Simulation summary

formula & symmetry & case & theory & Bader charge of Ge (ground state) [e] & change in the Bader charge of Ge (from the perfect crystal) [e] \\
\hline
diamond-cubic Ge & Fd-3m & Sb on Ge's site next to interstitial H, at the measured lattice, charge 0, atom: Ge with 1 H at 1.60 Å, 3 Ge at 2.42 Å and 1 Sb at 3.03 Å, 1.6 Å from the defect & DFT-r2SCAN & 0.26 & 0.26 \\